Calculated properties

Calculations on the (100) surface of KAg3Se2 (C2/m) (15.1 Å film) with PBE yield an electron affinity of 4.0 eV.